DFT results

Task: estimate the rev-vdW-DF2 result for the surface reaction Si3H8* → SiH3SiH2SiH2* + H* over IrSi(011), Si-terminated, axes b < a < c, with a preadsorbed Cl density of 8.9 per nm² (lateral cell area: 1.57 nm²) (remark: not checked against measurements).
Answer: energy change of the surface reaction, each species adsorbed on its own -1.32 eV

Task: estimate the r2SCAN result for a Ga atom (bonded to 5 O at 1.85 to 2.06 Å) in amorphous In-Ga-Zn oxide (In:Ga:Zn = 1:4:1) (defect-free, quenched sample 8) (remark: such values missed their lab check; a learned potential made the glass).
Answer: ⁷¹Ga quadrupolar coupling constant C_Q -20.3 MHz and electric-field-gradient (EFG) asymmetry η 0.54

Task: estimate the harmonic transition-state theory on rev-vdW-DF2 result for the reaction Rh(cyclo[CCHCHCHCH])* → Rh* + cyclo[CCHCHCHCH]* on Rh(211) (remark: this method missed its lab check on barriers; an adsorbate's ring lies on the surface, and has nearly left its metal).
Answer: log10 kf(200 °C) in s⁻¹ 2.8, log10 kf(300 °C) in s⁻¹ 4.6 and log10 kf(400 °C) in s⁻¹ 5.9

Q: What does rev-vdW-DF2 give for the band of the symmetric W-C stretch of C bonded to O and W (mixed with the skeletal bend at C bonded to O and W; one mode per cell) at the reacting site after the step W(CO)6 → W(CO)5* + CO* on clean (110) surface of molybdenum (A_cell = 1.1 nm²) (remark: not checked against measurements; the product may have lower forms)?
A: The integrated IR absorption intensity per cell, polarised along the surface normal is 4.1 km/mol.